Calculated properties

compound & symmetry & system & theory & remark & result \\
\hline
GaN & - & complex formed by substitutional Sn on the Ga site and a vacancy on the Ga sublattice (Sn_Ga–V_Ga), total magnetization (μB): 1 for q = -1, 0 for q = -2 & HISS & - & total mass-weighted distortion ΔQ (-1/-2) 1.69 amu^½ Å; maximum atomic displacement between charge states -1 and -2 0.11 Å \\
an O vacancy near the interface of Si4O5N2 on Si(001) & - & 1.3 Å into the amorphous Si4O5N2 from interface 2, at a site bonded to 2 Si & DFT-HSE06 & one site in one model; one charge is only metastable; this method missed its lab check; includes rebonding & mass-weighted distortion ΔQ (+1/0) 8.2 amu^½ Å \\
diamond cubic Si & Fd-3m & B on Si's site next to interstitial Ni, net spin 1 μB at charge 0 and 0 μB at charge -1 & HISS & - & total mass-weighted distortion ΔQ (0/-1) 2.04 amu^½ Å; maximum atomic displacement between charge states 0 and -1 0.21 Å \\
InP & - & substitutional Ir on the In site (Ir_In), total magnetization (μB): 0 for q = +2, 1 for q = +1 & HISS & - & total mass-weighted distortion ΔQ (+2/+1) 2.48 amu^½ Å; maximum atomic displacement between charge states +2 and +1 0.13 Å \\
interstitial H near the interface of amorphous SiO2 on amorphous InGaZnO4 (model 2) & - & 0.9 Å into the amorphous SiO2 from interface 2, bonded to 1 O at charge +1, bonded to 1 Zn at charge -1 & DFT-HSE06 & one site in one model; one charge is only metastable; its depth differs with its charge; this method missed its lab check; includes rebonding & mass-weighted distortion ΔQ (+1/0) 12.7 amu^½ Å \\
monoclinic HfO2 & - & substitutional Cu on the Hf site (Cu_Hf), net magnetization 2 μB (q = -1), 1 μB (q = -2), metastable geometry for q = -2 & DD-r2SCAN & the spin is unsure & total mass-weighted distortion ΔQ (-1/-2) 2.08 amu^½ Å; maximum atomic displacement between charge states -1 and -2 0.16 Å \\
β-Si3N4 & - & native Si interstitial (Si_i), total magnetization (μB): 1 for q = -1, 0 for q = -2 & DD-r2SCAN & - & total mass-weighted distortion ΔQ (-1/-2) 4.22 amu^½ Å; maximum atomic displacement between charge states -1 and -2 0.40 Å \\
α-quartz SiO2 & P3221 & complex formed by substitutional Sn on the Si site and a vacancy on the O sublattice (Sn_Si–V_O), total magnetization (μB): 0 for q = +2, 1 for q = +1 & DD-r2SCAN & it has rearranged away from the named sites; one charge is never the lowest (negative U); an unsure charge correction & total mass-weighted distortion ΔQ (+2/+1) 16.37 amu^½ Å; maximum atomic displacement between charge states +2 and +1 1.44 Å \\
zincblende SiGe & F-43m & substitutional Cd on the Si site (Cd_Si), ordered alloy, total magnetic moment 2 μB for q = 0 and 1 μB for q = -1 & DFT-HSE06 & the spin is unsure & total mass-weighted distortion ΔQ (0/-1) 1.86 amu^½ Å; maximum atomic displacement between charge states 0 and -1 0.08 Å \\
4H-SiC & - & substitutional Tc on the Si site (Tc_Si), Si(h) site, total magnetization 1 μ_B (q = 0) and 0 μ_B (q = -1) & DFT-r2SCAN & - & total mass-weighted distortion ΔQ (0/-1) 0.63 amu^½ Å; maximum atomic displacement between charge states 0 and -1 0.06 Å \\
beta-Ga2O3 & - & substitutional As on the O site (As_O), O site with Ga coordination number 4 and average bond distance 2.01 Å, supercell moment 0 μB for charge +3, 1 μB for charge +2, metastable atomic arrangement for charge +2 & DD-r2SCAN & it has rearranged away from the named sites; one charge is never the lowest (negative U) & total mass-weighted distortion ΔQ (+3/+2) 3.82 amu^½ Å; maximum atomic displacement between charge states +3 and +2 0.34 Å \\
alpha-Al2O3 & R-3c & substitutional S on the O site (S_O), total magnetization (μB): 1 for q = +5, 0 for q = +4 & DD-r2SCAN & it has rearranged away from the named sites; an unsure charge correction & total mass-weighted distortion ΔQ (+5/+4) 2.24 amu^½ Å; maximum atomic displacement between charge states +5 and +4 0.27 Å \\
monoclinic ZrO2 & P21/c & Co on Zr's site, net spin 5 μB at charge +2 and 4 μB at charge +1 & DFT-r2SCAN & the same atoms are lower as another defect; the spin is unsure; one charge would lose its carrier to a band & total mass-weighted distortion ΔQ (+2/+1) 2.02 amu^½ Å; maximum atomic displacement between charge states +2 and +1 0.15 Å \\
ZnO & - & vacancy on the Zn sublattice (V_Zn), total magnetization (μB): 2 for q = 0, 1 for q = -1 & DFT-HSE06 & - & total mass-weighted distortion ΔQ (0/-1) 2.44 amu^½ Å; maximum atomic displacement between charge states 0 and -1 0.15 Å \\
InGaZnO4 & P2/m & substitutional Ir on the Ga site (Ir_Ga), ordered-cation model, N↑ − N↓ equivalent to 1 μB at q = +3 and 0 μB at q = +2 & HISS & - & total mass-weighted distortion ΔQ (+3/+2) 2.19 amu^½ Å; maximum atomic displacement between charge states +3 and +2 0.11 Å \\